Calculated properties

Formula & Space group & Theory & Average DOS within approximately ±0.2 eV of the Fermi level [states/eV per atom] \\
\hline
CeCO & C2/m & optPBE-vdW & 2.280 \\